Calculated properties

Task: estimate the PBE result for Ge2NbNiSi2 (C2).
Answer: density of electronic states g(E) within roughly 0.2 eV on either side of the Fermi level 0.692 states/eV per atom

Q: What does optB86b-vdW give for α-Sr2VO4 (I4/mmm) (-0.75% biaxial strain in the (110) plane)?
A: The density of electronic states g(E) within roughly 0.2 eV on either side of the Fermi level is 0.330 states/eV per atom, the spin polarization near the Fermi level is 82.58 % and the largest local magnetic moment (spin contribution) is 0.748 Bohr magnetons.

Q: What does r2SCAN give for AlCu (P4/mmm) (-0.75% uniaxial strain along [110]) (remark: doubtful: it relaxed to a cell whose proportions differ from the given one's by over 8%)?
A: The density of electronic states g(E) within roughly 0.2 eV on either side of the Fermi level is 0.274 states/eV per atom, the mean Fermi speed is 9.442 10⁵ m/s, the energy relative to the unstrained structure is 0.417 meV atom⁻¹ and the uniaxial tensile stress (negative in compression) is -1.035 GPa.

Q: What does PBEsol give for TaWMo2P4 (Pmm2)?
A: The density of electronic states g(E) within roughly 0.2 eV on either side of the Fermi level is 0.384 states/eV per atom.

Task: estimate the revPBE+D3(BJ) result for C3GeSi3Sn (P3m1) (-0.5% [1-100] uniaxial strain).
Answer: density of electronic states g(E) within roughly 0.2 eV on either side of the Fermi level 0.173 states/eV per atom

Task: estimate the PBE result for NW (P63/mmc) (-4.5% biaxial (0001) strain at constant perpendicular cell length).
Answer: density of electronic states g(E) within roughly 0.2 eV on either side of the Fermi level 0.315 states/eV per atom, energy relative to the unstrained structure 136.1 meV atom⁻¹ and mean in-plane normal stress in the tension-positive convention -52.44 GPa

Q: What does PBEsol+SOC give for ordered Si0.5Ge0.5 (R-3m) (using the SiSn cell parameters)?
A: The density of electronic states g(E) within roughly 0.2 eV on either side of the Fermi level is 0.048 states/eV per atom.

Q: What does r2SCAN+rVV10 give for CrB (Cmcm) (-2% uniaxial strain along [010])?
A: The density of electronic states g(E) within roughly 0.2 eV on either side of the Fermi level is 0.605 states/eV per atom, the mean Fermi speed is 3.625 10⁵ m/s, the energy relative to the unstrained structure is 6.236 meV atom⁻¹ and the uniaxial tensile stress (negative in compression) is -12.39 GPa.

Q: What does r2SCAN give for In2Al2PAs3 (R3m) (-2.4% biaxial strain in the (11-20) plane)?
A: The density of electronic states g(E) within roughly 0.2 eV on either side of the Fermi level is 0.392 states/eV per atom, the energy relative to the unstrained structure is 8.980 meV atom⁻¹ and the mean in-plane normal stress in the tension-positive convention is -3.178 GPa.

Q: What does PBEsol give for orthorhombic NiGe (Pnma) (+1.6% uniaxial strain along [100])?
A: The density of electronic states g(E) within roughly 0.2 eV on either side of the Fermi level is 0.303 states/eV per atom, the energy relative to the unstrained structure is 1.567 meV atom⁻¹ and the uniaxial tensile stress (negative in compression) is 2.284 GPa.

Task: estimate the PBEsol result for Pd2Si4TiZr (Pm).
Answer: density of electronic states g(E) within roughly 0.2 eV on either side of the Fermi level 0.416 states/eV per atom

Task: estimate the PBEsol result for NiPd2Zn (P4/mmm) (using the NiCu2Zn cell parameters).
Answer: density of electronic states g(E) within roughly 0.2 eV on either side of the Fermi level 0.902 states/eV per atom, mean Fermi speed 3.368 10⁵ m/s, spin polarization near the Fermi level -12.64 % and largest local magnetic moment (spin contribution) 0.400 Bohr magnetons